DFT results

a-InGaZnO4 model prepared by cooling at 270 K/ps, O atom (bonded to 2 In and 1 Zn at 1.90 to 2.13 Å), undefected host, quenched structure no. 4 by DFT-r2SCAN (remark: such values missed their lab check; a learned potential made the glass) -> nuclear quadrupole coupling constant C_Q of ¹⁷O 4.19 MHz, EFG asymmetry parameter η 0.25